DFT results

* K3OsO4(OH)2 [P2_1/m, No. 11]: r2SCAN formation enthalpy -1.48 eV/atom